Simulation summary

tetragonal MoZrN in P4/nmm, (001)-oriented surface / DFT-LDA / γ$_{surf}$ 1.76 J/m2
rock-salt LaSb in Fm$\bar{3}$m / r2SCAN meta-GGA / shear elastic modulus 33 GPa / E 82 GPa